CaPbTe2 in P4/mmm, tetragonal; r2SCAN+rVV10; lowest optical vibration: 35 cm⁻¹; highest vibration at Γ, with the longitudinal shift: 176 cm⁻¹
niobium dioxyfluoride (NbO2F) in Cc, monoclinic; r2SCAN+rVV10; lowest optical vibration: 83 cm⁻¹; highest vibration at Γ, with the longitudinal shift: 1018 cm⁻¹; total width of the hyperbolic ranges: 565 cm⁻¹
Na3AgBr4 in Pm-3m, cubic; r2SCAN+rVV10; lowest optical vibration: 38 cm⁻¹; highest vibration at Γ, with the longitudinal shift: 205 cm⁻¹; frequency of Ag in step with its own copies: 55 cm⁻¹
cadmium hexacyanoosmate(II) (Cd2Os(CN)6) in P-31m, trigonal; r2SCAN+rVV10; lowest optical vibration: 72 cm⁻¹; highest vibration at Γ, with the longitudinal shift: 2170 cm⁻¹; total width of the hyperbolic ranges: 148 cm⁻¹; lowest polar vibration: 92 cm⁻¹